Crystal	Case	Theory	Remark	Result
the gas-phase reaction Ti(OH)(OMe)3 → Ti(OMe)3 + OH	-	ωB97M-V//PBE0-D3(BJ)	not checked against measurements	bond dissociation enthalpy at 298 K 424.2 kJ/mol; Gibbs energy of reaction at 298 K and 1 bar 372 kJ/mol; Gibbs energy of reaction at 500 K and 1 bar 336 kJ/mol; Gibbs energy of reaction at 700 K and 1 bar 300 kJ/mol
gas-phase reaction Sn(iPr)(NMe2)3 → Sn(iPr)(NMe2)2 + NMe2	-	ωB97M-V//PBE0-D3(BJ)	not checked against measurements	bond dissociation enthalpy at 298 K 248.2 kJ/mol; Gibbs energy of reaction at 298 K and 1 bar 188 kJ/mol; Gibbs energy of reaction at 500 K and 1 bar 146 kJ/mol; Gibbs energy of reaction at 700 K and 1 bar 104 kJ/mol
gas-phase reaction Ti(NMe2)3(OSiMe3) → Ti(NMe2)3 + OSiMe3	-	r²SCAN-D4//PBE0-D3(BJ)	not checked against measurements	bond dissociation enthalpy at 298 K 515.0 kJ/mol
the gas-phase reaction LaCp2Br → LaCp2 + Br	-	ωB97M-V//PBE0-D3(BJ)	not checked against measurements	bond dissociation enthalpy at 298 K 467.1 kJ/mol; Gibbs energy of reaction at 298 K and 1 bar 435 kJ/mol; Gibbs energy of reaction at 500 K and 1 bar 412 kJ/mol; Gibbs energy of reaction at 700 K and 1 bar 388 kJ/mol
the gas-phase reaction ScCl3(NHMe2) → ScCl3 + HNMe2	-	PBE0-D3(BJ)	not checked against measurements	bond dissociation enthalpy at 298 K 171.8 kJ/mol; reaction entropy at 298 K and 1 bar 159 J/(mol K)
gas-phase reaction WOI4 → WOI3 + I	-	CCSD(T)//PBE0-D3(BJ)	-	bond dissociation enthalpy at 298 K 115.1 kJ/mol
the gas-phase reaction MoO2Cl2(C2H4) → MoO2Cl2 + C2H4	-	ωB97M(2)//PBE0-D3(BJ)	this method missed its lab check; a ligand is only loosely held	bond dissociation enthalpy at 298 K 10.6 kJ/mol
gas-phase reaction LaCl2(NHtBu) → LaCl2 + NHtBu	-	CCSD(T)//PBE0-D3(BJ)	not checked against measurements	bond dissociation enthalpy at 298 K 395.0 kJ/mol
the gas-phase reaction ZrF(NMe2)3 → Zr(NMe2)3 + F	-	ωB97M-V//PBE0-D3(BJ)	not checked against measurements	bond dissociation enthalpy at 298 K 664.0 kJ/mol; Gibbs energy of reaction at 298 K and 1 bar 625 kJ/mol; Gibbs energy of reaction at 500 K and 1 bar 597 kJ/mol; Gibbs energy of reaction at 700 K and 1 bar 569 kJ/mol
gas-phase reaction SnCl4(NH3) → SnCl4 + NH3	-	ωB97M(2)//PBE0-D3(BJ)	not checked against measurements	bond dissociation enthalpy at 298 K 60.1 kJ/mol
gas-phase reaction SbH2Br → SbH2 + Br	-	r²SCAN-D4//PBE0-D3(BJ)	-	bond dissociation enthalpy at 298 K 265.2 kJ/mol
gas-phase reaction AlCl2(OSiH3) → AlCl2 + OSiH3	-	CCSD(T)//PBE0-D3(BJ)	not checked against measurements	bond dissociation enthalpy at 298 K 561.1 kJ/mol
gas-phase reaction Mo(CO)5(PH3) → Mo(CO)4(PH3) + CO	-	ωB97M-V//PBE0-D3(BJ)	this method missed its lab check	bond dissociation enthalpy at 298 K 156.1 kJ/mol; Gibbs energy of reaction at 298 K and 1 bar 115 kJ/mol; Gibbs energy of reaction at 500 K and 1 bar 86 kJ/mol; Gibbs energy of reaction at 700 K and 1 bar 56 kJ/mol
gas-phase reaction BHI2 → BI2 + H	-	r²SCAN-D4//PBE0-D3(BJ)	not checked against measurements	bond dissociation enthalpy at 298 K 399.8 kJ/mol
gas-phase reaction TiMeCl3 → TiMeCl2 + Cl	-	ωB97M-V//PBE0-D3(BJ)	-	bond dissociation enthalpy at 298 K 393.4 kJ/mol; Gibbs energy of reaction at 298 K and 1 bar 348 kJ/mol; Gibbs energy of reaction at 500 K and 1 bar 318 kJ/mol; Gibbs energy of reaction at 700 K and 1 bar 289 kJ/mol
the gas-phase reaction ZnCl(NHMe) → ZnCl + NHMe	-	ωB97M(2)//PBE0-D3(BJ)	not checked against measurements	bond dissociation enthalpy at 298 K 311.6 kJ/mol
gas-phase reaction Cd(NH2)2 → Cd(NH2) + NH2	-	r²SCAN-D4//PBE0-D3(BJ)	not checked against measurements	bond dissociation enthalpy at 298 K 267.4 kJ/mol
gas-phase reaction GeBr2 → GeBr + Br	-	ωB97M-V//PBE0-D3(BJ)	-	bond dissociation enthalpy at 298 K 321.2 kJ/mol; Gibbs energy of reaction at 298 K and 1 bar 287 kJ/mol; Gibbs energy of reaction at 500 K and 1 bar 263 kJ/mol; Gibbs energy of reaction at 700 K and 1 bar 239 kJ/mol
the gas-phase reaction Hf(NMe2)4(PH3) → Hf(NMe2)4 + PH3	-	ωB97M-V//PBE0-D3(BJ)	not checked against measurements	bond dissociation enthalpy at 298 K 15.6 kJ/mol; Gibbs energy of reaction at 298 K and 1 bar -30 kJ/mol; Gibbs energy of reaction at 500 K and 1 bar -62 kJ/mol; Gibbs energy of reaction at 700 K and 1 bar -92 kJ/mol
the gas-phase reaction GeMe3(NiPr2) → GeMe3 + NiPr2	-	r²SCAN-D4//PBE0-D3(BJ)	not checked against measurements	bond dissociation enthalpy at 298 K 270.9 kJ/mol
the gas-phase reaction Ta(SiH3)F4 → TaF4 + SiH3	-	ωB97M(2)//PBE0-D3(BJ)	not checked against measurements	bond dissociation enthalpy at 298 K 227.6 kJ/mol
the gas-phase reaction SBr → S + Br	-	CCSD(T)//PBE0-D3(BJ)	not checked against measurements	bond dissociation enthalpy at 298 K 229.8 kJ/mol
the gas-phase reaction SnMe3(SiH3) → SnMe3 + SiH3	-	PBE0-D3(BJ)	-	bond dissociation enthalpy at 298 K 274.2 kJ/mol; reaction entropy at 298 K and 1 bar 160 J/(mol K)
gas-phase reaction Zn(MeCp)2 → Zn(MeCp) + MeCp	-	ωB97M-V//PBE0-D3(BJ)	not checked against measurements	bond dissociation enthalpy at 298 K 240.7 kJ/mol; Gibbs energy of reaction at 298 K and 1 bar 186 kJ/mol; Gibbs energy of reaction at 500 K and 1 bar 144 kJ/mol; Gibbs energy of reaction at 700 K and 1 bar 103 kJ/mol
gas-phase reaction TaCl4(NC4H8) → TaCl4 + NC4H8	NC4H8: pyrrolidino	ωB97M(2)//PBE0-D3(BJ)	not checked against measurements	bond dissociation enthalpy at 298 K 329.7 kJ/mol
gas-phase reaction MoF5(NHtBu) → MoF5 + NHtBu	-	ωB97M(2)//PBE0-D3(BJ)	not checked against measurements	bond dissociation enthalpy at 298 K 226.6 kJ/mol
gas-phase reaction Hf(NH2)2(NMe2)2 → Hf(NH2)2(NMe2) + NMe2	-	ωB97M-V//PBE0-D3(BJ)	not checked against measurements	bond dissociation enthalpy at 298 K 388.7 kJ/mol; Gibbs energy of reaction at 298 K and 1 bar 333 kJ/mol; Gibbs energy of reaction at 500 K and 1 bar 296 kJ/mol; Gibbs energy of reaction at 700 K and 1 bar 259 kJ/mol
gas-phase reaction ZnCl(OPh) → ZnCl + OPh	-	ωB97M(2)//PBE0-D3(BJ)	not checked against measurements	bond dissociation enthalpy at 298 K 291.3 kJ/mol
the gas-phase reaction BMe2(acac) → BMe(acac) + Me	acac: acetylacetonato	r²SCAN-D4//PBE0-D3(BJ)	not checked against measurements	bond dissociation enthalpy at 298 K 202.8 kJ/mol
gas-phase reaction TiI2 → TiI + I	-	r²SCAN-D4//PBE0-D3(BJ)	-	bond dissociation enthalpy at 298 K 338.0 kJ/mol
the gas-phase reaction Bi(NiPr2)3 → Bi(NiPr2)2 + NiPr2	-	ωB97M-V//PBE0-D3(BJ)	not checked against measurements	bond dissociation enthalpy at 298 K 159.5 kJ/mol; Gibbs energy of reaction at 298 K and 1 bar 89 kJ/mol; Gibbs energy of reaction at 500 K and 1 bar 42 kJ/mol; Gibbs energy of reaction at 700 K and 1 bar -5 kJ/mol
the gas-phase reaction SiH3(NEt2) → SiH3 + NEt2	-	ωB97M-V//PBE0-D3(BJ)	not checked against measurements	bond dissociation enthalpy at 298 K 370.6 kJ/mol; Gibbs energy of reaction at 298 K and 1 bar 321 kJ/mol; Gibbs energy of reaction at 500 K and 1 bar 287 kJ/mol; Gibbs energy of reaction at 700 K and 1 bar 253 kJ/mol